First-principles data

## CaCo5 in P6/mmm, hafnium incorporated on the calcium sublattice (Hf_Ca), 1 in every 6 substituted
BEEF-vdW results
D(E) averaged from about 0.4 eV below to about 0.4 eV above EF: 1.344 states/eV per atom
spin polarization near EF: -76.58 %
net μ_spin per cell: 45.51 Bohr magnetons
maximum local spin moment: 1.681 Bohr magnetons